With MACE-MPA-0 (machine-learned potential), we obtain for Mo2IrNiGe2 [P-4m2] a formation energy from the elements of -0.11 eV per atom.
Calculations on ordered HfZrMo0.25W0.75Ir [P-43m] with r²SCAN+SOC yield a formation energy from the elements of -0.46 eV per atom.
With DFT-r2SCAN, we obtain for BaCa3Ag4Se2Te2F4 [I4mm] a formation energy from the elements of -2.15 eV per atom.
With rVV10, we obtain for a sheet of Ti2VSn2S10 [C2/m] (1 layer) a formation energy from the elements of -0.84 eV per atom.
Calculations on orthorhombic CaTiO3 with DFT-r2SCAN yield a formation energy from the elements of -3.49 eV per atom. In experiments on it, the formation enthalpy is -3.4422 eV/atom (298 K).
With DFT-PBEsol, we obtain for ordered Ag2ZnSn0.5Si0.5O4 [P1] a formation energy from the elements of -1.17 eV per atom.
With MS0, we obtain for NbW2Mo [Immm] (remark: doubtful: it includes the strain energy of another functional's geometry) a formation energy from the elements of -0.09 eV per atom.
Calculations on CaCl2-type PtO2 with SevenNet-l3i5 (machine-learned potential) yield a formation energy from the elements of -0.45 eV per atom. When PtO2 (phase not stated) is measured, the formation enthalpy is -0.464 eV/atom (298 K).
Calculations on Y3Ru2Ni [P4/mmm] with PET-OMat-S (machine-learned potential) yield a formation energy from the elements of -0.34 eV per atom.
Calculations on ordered MgZn0.25Cd0.75LaIn [P-43m] with PET-MAD-S 1.6 (machine-learned potential) yield a formation energy from the elements of -0.43 eV per atom.
With DFT-HSE06, we obtain for TiSi2-type RuAl2 (remark: doubtful: it includes the strain energy of another functional's geometry) a formation energy from the elements of -0.88 eV per atom.
With MACE-MPA-0 (machine-learned potential), we obtain for ordered Sc2Te0.75Se2.25 [C2] a formation energy from the elements of -1.59 eV per atom.
With DFT-PBEsol, we obtain for Al2In4PAs5 [P1] a formation energy from the elements of -0.27 eV per atom.
Calculations on ordered Ga0.6Al0.4As0.2P0.6Sb0.2 [C2] with MACE-MPA-0+D3(BJ) (machine-learned potential) yield a formation energy from the elements of -0.35 eV per atom.
Calculations on Cr4AlTe8 [F-43m] with MACE-MPA-0 (machine-learned potential) yield a formation energy from the elements of -0.27 eV per atom.
Calculations on SrRuAgP [P4/nmm] with DFT-PBEsol yield a formation energy from the elements of -0.63 eV per atom.